Computed values

Task: estimate the r2SCAN result for tetragonal FeIr$_{3}$Al$_{2}$ [P4/mmm].
Answer: bulk modulus K 252 GPa

Task: estimate the r2SCAN result for trigonal La$_{3}$ScAl$_{8}$ [P3m1].
Answer: product of resistivity and electron mean free path along the least favourable axis 19.9 ×10⁻¹⁶ Ω m²

Task: estimate the HSE06 result for tetragonal Cs$_{2}$CuHgF$_{6}$ [I4/mmm].
Answer: computed direct band gap 4.28 eV and computed band gap in the presence of spin-orbit coupling 4.05 eV

Task: estimate the r2SCAN+U shifted to the HSE06 gap result for monoclinic cobalt metavanadate [C2/c].
Answer: refractive index in the long-wavelength limit 2.17, electronic dielectric constant 4.72, real refractive index (589 nm) 2.29, Δn (long-wavelength limit) 0.157, refractive-index anisotropy at 589 nm 0.180 and Abbe's number 13